Computed values

P42/mnm SnO2 (101)/I41/amd HfSiO4 (110) junction by r2SCAN+rVV10 with HSE06 band edges -> VBM of SnO2 relative to HfSiO4 0.31 eV, CBM of SnO2 relative to HfSiO4 -4.12 eV